Calculated properties

interstitial H near the interface of amorphous Al2O3 on SnO(001), 0.0 Å into the SnO from interface 1, bonded to 1 O at charge +1, bonded to 1 Sn at charge -1
functional: HSE06+D3(BJ)
remark: one site in one model; a metastable level; includes a wider rearrangement of the stack; the H stays a proton, with its electrons on the stack's own atoms; this method missed its lab check
defect transition level (0/-1) above EV of SnO: 0.22 eV
E_CBM(SnO) − ε(0/-1): 0.02 eV
(0/-1) charge transition level above the VBM of amorphous Al2O3: 3.21 eV
(0/-1) charge transition level below the CBM of amorphous Al2O3: 2.23 eV